Computed values

With r²SCAN with HSE06 band edges, we obtain for interstitial P in tetragonal BaTiO3 (at the chemical-potential limit giving the lowest formation energy, Δμ(P) = -0.32 eV (elemental reference)) (remark: the perfect host is probably unstable at 0 K; a lower state may be missing; an unsure finite-size correction; not checked against measurements) a formation energy at the VBM for charge state +5 of -7.60 eV and a ΔHf (EF = E_VBM + Eg/2) of 0.66 eV.
With r²SCAN with HSE06 band edges + a polaron self-interaction correction, we obtain for interstitial Na in ordered Hf0.5Zr0.5O2 (No. 65) (at the chemical-potential limit giving the lowest formation energy, Δμ(Na) = -0.13 eV (elemental reference)) (remark: a lower state may be missing; the host itself is unstable; the chemical potentials are unsure; not checked against measurements) a formation energy at the VBM for charge state 0 of 2.42 eV.
Calculations on interstitial Ru in 4H-SiC (at the chemical-potential limit giving the lowest formation energy, Δμ(Ru) = -0.73 eV (elemental reference)) with r²SCAN with HSE06 band edges (remark: a lower state may be missing; not checked against measurements) yield a formation energy at the VBM for charge state +2 of 4.82 eV, a formation energy at the VBM for charge state +1 of 7.01 eV, a formation energy at the VBM for charge state 0 of 9.22 eV, a formation energy at the VBM for charge state -1 of 11.45 eV, a formation energy at the VBM for charge state -2 of 14.03 eV and a ΔHf (EF = E_VBM + Eg/2) of 7.95 eV.
With r²SCAN with HSE06 band edges, we obtain for interstitial Pd in ZrO2 (No. 137) (at the chemical-potential limit giving the lowest formation energy, Δμ(Pd) = 0 eV (elemental reference)) (remark: a lower state may be missing; an unsure finite-size correction; not checked against measurements) a formation energy at the VBM for charge state +4 of -5.05 eV.
With r²SCAN with HSE06 band edges + a polaron self-interaction correction, we obtain for Mg on Dy's site in Dy2O3 (Ia-3) (on the 8a site with 6 O neighbours at a mean 2.28 Å, in the growth that favours it most, with chemical potentials relative to the elements of -4.85 eV for Mg and -7.83 eV for Dy) (remark: the guest's 4f shell is frozen; not checked against measurements) a formation energy at the VBM for charge state 0 of 2.31 eV.
With r²SCAN+rVV10 with HSE06 band edges, we obtain for Hf incorporated on the Zn sublattice in cubic ZnTe (dopant-favourable growth limit, (Δμ_Hf, Δμ_Zn) = (-0.92, -0.06) eV with respect to the elements) (remark: an unsure finite-size correction; not checked against measurements) a formation energy at the VBM for charge state -4 of 12.23 eV.
Calculations on W incorporated on the Y sublattice in cubic Y2O3 (at the 8a Wyckoff position, CN = 6 (O), d_avg = 2.28 Å, growth conditions most favourable for incorporation, Δμ(W) = 0 eV, Δμ(Y) = -4.26 eV, zero = pure element) with r²SCAN with HSE06 band edges (remark: not checked against measurements) yield a formation energy at the VBM for charge state +3 of -7.77 eV, a formation energy at the VBM for charge state +2 of -5.04 eV, a formation energy at the VBM for charge state +1 of -1.50 eV, a formation energy at the VBM for charge state 0 of 2.54 eV, a formation energy at the VBM for charge state -1 of 7.97 eV and a ΔHf (EF = E_VBM + Eg/2) of 0.62 eV.
With r²SCAN with HSE06 band edges, we obtain for a substitutional Sr dopant in diamond-cubic Ge (No. 227) (dopant-favourable growth limit, (Δμ_Sr, Δμ_Ge) = (-1.68, 0) eV with respect to the elements) (remark: an unsure finite-size correction; not converged with the cell's size; not checked against measurements) a formation energy at the VBM for charge state 0 of 3.86 eV, a formation energy at the VBM for charge state -1 of 4.09 eV, a formation energy at the VBM for charge state -2 of 4.50 eV and a ΔHf (EF = E_VBM + Eg/2) of 3.71 eV.
Calculations on Si incorporated on the O sublattice in rutile TiO2 (No. 136) (dopant-favourable growth limit, (Δμ_Si, Δμ_O) = (-1.65, -3.71) eV with respect to the elements) with r²SCAN with HSE06 band edges (remark: not checked against measurements) yield a formation energy at the VBM for charge state +4 of -9.16 eV and a formation energy at the VBM for charge state +3 of -5.94 eV.
With r²SCAN with HSE06 band edges, we obtain for Sc incorporated on the Hf sublattice in monoclinic HfO2 (dopant-favourable growth limit, (Δμ_Sc, Δμ_Hf) = (-8.01, -9.21) eV with respect to the elements) (remark: not checked against measurements) a formation energy at the VBM for charge state +1 of 1.04 eV, a formation energy at the VBM for charge state -1 of 2.48 eV and a ΔHf (EF = E_VBM + Eg/2) of -0.37 eV.
With HSE06, we obtain for La incorporated on the Mo sublattice in molybdenite (MoS2) (No. 194) (chemical potentials referenced to the elemental phases) (remark: a hybrid suits this metal reservoir poorly; not checked against measurements) a formation energy at the VBM for charge state -3 of 4.96 eV.
Calculations on interstitial Zn in cuprite (Cu2O) (at the chemical-potential limit giving the lowest formation energy, Δμ(Zn) = -1.71 eV (elemental reference)) with r²SCAN with HSE06 band edges (remark: a lower state may be missing; the guest may have taken a host atom's site; not checked against measurements) yield a formation energy at the VBM for charge state +2 of 2.00 eV.
With HSE06, we obtain for interstitial Ni in Pb2ZrTiO6 (R3m) (with the pure elements as reservoirs) (remark: a lower state may be missing; a hybrid suits this metal reservoir poorly; not checked against measurements) a formation energy at the VBM for charge state 0 of 2.52 eV.
Calculations on Sb incorporated on the Ge sublattice in argutite (GeO2) (dopant-favourable growth limit, (Δμ_Sb, Δμ_Ge) = (-0.57, -1.53) eV with respect to the elements) with r²SCAN with HSE06 band edges (remark: not checked against measurements) yield a formation energy at the VBM for charge state +1 of -1.96 eV and a ΔHf (EF = E_VBM + Eg/2) of -0.08 eV.
With HSE06, we obtain for interstitial Mo in ferroelectric LiNbO3 (chemical potentials referenced to the elemental phases) (remark: a lower state may be missing; the guest may have taken a host atom's site; a hybrid suits this metal reservoir poorly; not checked against measurements) a formation energy at the VBM for charge state +5 of -15.31 eV, a formation energy at the VBM for charge state +4 of -12.54 eV and a formation energy at the VBM for charge state +3 of -9.38 eV.
Calculations on Ir on B's site in h-BN (P63/mmc) (with the pure elements as reservoirs) with HSE06 (remark: a hybrid suits this metal reservoir poorly; not checked against measurements) yield a formation energy at the VBM for charge state -2 of 16.59 eV and a formation energy at the VBM for charge state -3 of 21.79 eV.